Simulation summary

* interface model 2 of SiO2 on Si(001), Si dangling bond (backed by three Si, a centre of the Pb family) near the interface, 1.2 Å into the Si from interface 2, total charge 0, reaction: Si-H + H2O → Si-OH + H2: HSE06 (remark: one path at one site in one model; not checked against measurements) initial-state energy EIS referenced to the isolated neutral passivated dangling bond and H2O(g) 0.54 eV, energy of the final configuration relative to an isolated uncharged passivated centre and one H2O molecule in vacuum 0.32 eV
* isolated neutral Ar–Rh atom pair, most stable electronic state found: scalar-relativistic r²SCAN energy of the second-lowest electron configuration found relative to the lowest at r = 2.4 Å 0.02 eV, energy of the second-lowest electron configuration found relative to the lowest at r = 2.6 Å 0.12 eV, energy of the second-lowest electron configuration found relative to the lowest at r = 2.8 Å 0.08 eV, energy of the second-lowest electron configuration found relative to the lowest at r = 3 Å 0.05 eV
* a-InGaZnO4 cooled at a rate of 270 × 10¹² K/s, Zn atom (bonded to 4 O and 1 H; to 4 O without the defect; 1.79 Å from the defect) at interstitial H (charge -1; as H on metal; nearest metals Zn at 1.6 Å, Zn at 1.8 Å, In at 2.7 Å, Zn at 3.2 Å and Zn at 3.6 Å): r²SCAN (remark: not checked against measurements; a learned potential made the glass; the structure isn't a minimum in HSE06; usually not the lowest form at this charge; without the cell's charged background, about 0.2 eV higher per unit of positive charge; with the core hole its sign may differ) Zn 1s binding energy shift in the initial-state approximation, relative to the Zn mean in the pristine film 0.09 eV, initial-state Zn 1s core-level binding energy shift relative to the same atom in the defect-free structure -0.01 eV
* amorphous Al2O3 with 7.2 F atoms/nm², surface Al atom (bonded to F and 3 O, and to F of the adsorbate; 1.3 Å below the adsorbate-free surface's top heavy atom) beside reacted XeF2 (split into Xe (with no bond to the surface) and 2 × F (on Al)), surface coverage 0.90 nm⁻²: r²SCAN on r²SCAN+rVV10 geometries (remark: one small patch, and a learned potential made the glass; the surface is metastable, as it has a lower form; other products may be lower) Bader atomic charge q(Al) in the electronic ground state 2.52 e, Bader charge on Al in the core-hole state, including the charge of the hole 2.99 e
* gaseous TiCl2I, name: dichloroiodotitanium: B2GP-PLYP-D3(BJ)//ωB97X-D3(BJ) IE_v 8.46 eV
* amorphous gallium zinc oxide with an atomic Ga:Zn ratio of 5:1, Ga atom (bonded to 4 O; 3.63 Å from the defect) at interstitial H (charge +1; as a hydroxyl; nearest metals Ga at 2.5 Å, Zn at 2.6 Å, Ga at 2.8 Å, Ga at 3.4 Å and Zn at 3.5 Å): r²SCAN (remark: not checked against measurements; a learned potential made the glass; includes a lasting rearrangement of the glass; without the cell's charged background, about 0.2 eV higher per unit of positive charge; with the core hole its sign may differ) Ga 1s binding energy shift in the initial-state approximation, relative to the Ga mean in the pristine film -0.09 eV, initial-state Ga 1s core-level binding energy shift relative to the same atom in the defect-free structure -0.01 eV
* an isolated pair of neutral Sc and W atoms, lowest electronic state found: scalar-relativistic r²SCAN highest occupied orbital eigenvalue εH at 1.3 Å -3.57 eV, highest occupied orbital eigenvalue εH at 1.4 Å -2.98 eV, highest occupied orbital eigenvalue εH at 1.5 Å -2.63 eV, highest occupied orbital eigenvalue εH at 1.6 Å -3.16 eV, highest occupied orbital eigenvalue εH at 1.8 Å -3.75 eV, highest occupied orbital eigenvalue εH at 2 Å -3.63 eV
* reaction MnF2(g) + e⁻ → MnF⁻(g) + F(g): ωB97M-V//ωB97X-D3(BJ) (remark: not checked against measurements) thermochemical threshold Eth(0 K) 4.25 eV
* wurtzite AlN with Zn on 8.33% of the cation sites and Ti on 8.33% of the cation sites, stress-free, one quasi-random Al40Zn4Ti4N48 cell, single domain: HSE06 (remark: not checked against measurements) C11 373 GPa, C12 144 GPa, C13 117 GPa, C33 328 GPa, C44 111 GPa
* gas-phase abstraction Ir(MeCp)(cod) + H → Ir(cyclo[CH2CH2CHCHCH2CHCHCH])(MeCp) + H2, cod: 1,5-cyclooctadiene: transition-state theory with Eckart tunneling on r²SCAN-D4//ωB97X-D3(BJ) (remark: not checked against measurements) log10 of the high-pressure-limit rate constant (cm³ molecule⁻¹ s⁻¹) at 100 °C -9.0, log10 of the high-pressure-limit rate constant (cm³ molecule⁻¹ s⁻¹) at 200 °C -9.2, log10 of the high-pressure-limit rate constant (cm³ molecule⁻¹ s⁻¹) at 300 °C -9.4, log10 of the high-pressure-limit rate constant (cm³ molecule⁻¹ s⁻¹) at 400 °C -9.5
* gaseous SnH2(NMe3), name: dihydrido(trimethylamine)tin: ωB97M-V without VV10//ωB97X-D3(BJ) (remark: not checked against measurements) average static electronic dipole polarizability 14.9 Å3
* clean Si(001)-(2×1), reaction SiH4(g) → SiH3* + H* (dissociative adsorption; SiH3 goes to the Ge atom and H to the Si atom) at neighbouring atoms of two dimers in one row (bare Si and bare Ge), 2.36 nm² simulation cell: transition-state theory on HSE06-D3(BJ)//r²SCAN+rVV10 (remark: r2SCAN+rVV10 missed its lab check on barriers; a state with two lone dangling bonds may have a lower, spin-polarized form) log rate (base 10, s⁻¹ per free site) with the gas at 1 Torr as the initial state, at 400 °C 2.0, log rate (base 10, s⁻¹ per free site) with the gas at 1 Torr as the initial state, at 600 °C 2.3, log rate (base 10, s⁻¹ per free site) with the gas at 1 Torr as the initial state, at 800 °C 2.5, log rate (base 10, s⁻¹ per free site) with the gas at 1 Torr as the initial state, at 1000 °C 2.7, log10 of the rate constant in s⁻¹ from the adsorbed state at 400 °C 7.9, log10 of the rate constant in s⁻¹ from the adsorbed state at 600 °C 8.9